crystal; space group; system; theory; remark; result; experimental value
Sr3PtO4; I4/mmm; -; MACE-MPA-0 (machine-learned potential); -; "elastic constant C44 3.29 GPa; Hill-averaged Poisson ratio 0.366"; -
wurtzite ZnSe; -; at 4 GPa; PET-OMAD-S (machine-learned potential); -; "elastic constant C44 22.82 GPa; Hill-averaged Poisson ratio 0.343; longitudinal wave speed cL in a polycrystal 4.520 km s⁻¹; vt (polycrystal) 2.210 km s⁻¹; ΘD (elastic) 267.3 K"; "ZnSe (F-43m) at ambient pressure: longitudinal speed of sound = 4.37 km/s, transverse speed of sound = 2.46 km/s; ZnSe (cubic, F-43m) at ambient pressure: Debye temperature = 273 K (300 K); ZnSe (zinc blende, F-43m) at ambient pressure: Poisson's ratio = 0.28"
CoMoN2; P63mc; -; PET-OMat-S (machine-learned potential); -; "elastic constant C44 53.95 GPa; Hill-averaged Poisson ratio 0.288; longitudinal wave speed cL in a polycrystal 6.750 km s⁻¹; vt (polycrystal) 3.683 km s⁻¹; ΘD (elastic) 563.9 K"; -
AlGa2PAs2; P3m1, no. 156; -; GFN1-xTB (tight binding); -; "elastic constant C44 28.28 GPa; Hill-averaged Poisson ratio 0.276; HV (empirical estimate) 4.744 GPa; longitudinal wave speed cL in a polycrystal 4.913 km s⁻¹; vt (polycrystal) 2.732 km s⁻¹; ΘD (elastic) 319.3 K"; -
Ca2GdO3; P-3m1; -; MACE-MPA-0 (machine-learned potential); not the ground state; "elastic constant C44 57.67 GPa; Hill-averaged Poisson ratio 0.243; longitudinal wave speed cL in a polycrystal 5.951 km s⁻¹; vt (polycrystal) 3.467 km s⁻¹; ΘD (elastic) 466.0 K"; -
Hf2MoPd; P4/mmm; -; PET-MAD-S 1.6 (machine-learned potential); -; "elastic constant C44 53.70 GPa; Hill-averaged Poisson ratio 0.340; longitudinal wave speed cL in a polycrystal 4.006 km s⁻¹; vt (polycrystal) 1.971 km s⁻¹; ΘD (elastic) 250.7 K"; -
YMg2Si2; P4/mmm, no. 123; -; PET-OMAD-S (machine-learned potential); -; "elastic constant C44 36.14 GPa; Hill-averaged Poisson ratio 0.234; longitudinal wave speed cL in a polycrystal 6.366 km s⁻¹; vt (polycrystal) 3.752 km s⁻¹; ΘD (elastic) 458.7 K"; -
AuK2Cl4; P4/mmm, no. 123; -; DFT (PBEsol); -; "elastic constant C44 6.84 GPa; highest zone-center phonon frequency of the computed cell 277.1 cm^-1; Hill-averaged Poisson ratio 0.265; longitudinal wave speed cL in a polycrystal 2.642 km s⁻¹; vt (polycrystal) 1.493 km s⁻¹; ΘD (elastic) 161.2 K"; -
Hg5S2Se3; I-4m2, no. 119; -; PET-OMat-S (machine-learned potential); -; "elastic constant C44 22.48 GPa; Hill-averaged Poisson ratio 0.342; longitudinal wave speed cL in a polycrystal 2.918 km s⁻¹; vt (polycrystal) 1.430 km s⁻¹; ΘD (elastic) 155.2 K"; -
CsRbZn2Sb2; P-3m1; -; PET-OMat-S (machine-learned potential); -; "elastic constant C44 9.75 GPa; Hill-averaged Poisson ratio 0.208; longitudinal wave speed cL in a polycrystal 3.141 km s⁻¹; vt (polycrystal) 1.906 km s⁻¹; ΘD (elastic) 189.5 K"; -
InAl3Bi4; P3m1; -; SevenNet-l3i5 (machine-learned potential); -; "elastic constant C44 8.28 GPa; Hill-averaged Poisson ratio 0.381; longitudinal wave speed cL in a polycrystal 2.812 km s⁻¹; vt (polycrystal) 1.234 km s⁻¹; ΘD (elastic) 126.6 K"; -
TlLuSe2; R-3m, no. 166; -; PET-OMAD-S (machine-learned potential); -; "elastic constant C44 26.07 GPa; Hill-averaged Poisson ratio 0.296; longitudinal wave speed cL in a polycrystal 2.817 km s⁻¹; vt (polycrystal) 1.516 km s⁻¹; ΘD (elastic) 168.4 K"; -
GaIrNbLi; F-43m, no. 216; -; DFT (PBEsol); -; "elastic constant C44 131.2 GPa; Hill-averaged Poisson ratio 0.294; longitudinal wave speed cL in a polycrystal 5.351 km s⁻¹; vt (polycrystal) 2.889 km s⁻¹; ΘD (elastic) 396.9 K"; -
RhIrSrSe6; P312, no. 149; -; MACE-MPA-0 (machine-learned potential); -; "elastic constant C44 20.22 GPa; Hill-averaged Poisson ratio 0.352; longitudinal wave speed cL in a polycrystal 3.508 km s⁻¹; vt (polycrystal) 1.677 km s⁻¹; ΘD (elastic) 194.5 K"; -
AuSrBaAs; F-43m, no. 216; -; DFT (PBEsol); -; "elastic constant C44 20.67 GPa; Hill-averaged Poisson ratio 0.264; longitudinal wave speed cL in a polycrystal 3.275 km s⁻¹; vt (polycrystal) 1.855 km s⁻¹; ΘD (elastic) 201.3 K"; -
FeLiF6; P312, no. 149; -; DFT (PBEsol); -; "elastic constant C44 11.08 GPa; Hill-averaged Poisson ratio 0.276; longitudinal wave speed cL in a polycrystal 3.815 km s⁻¹; vt (polycrystal) 2.123 km s⁻¹; ΘD (elastic) 314.3 K"; -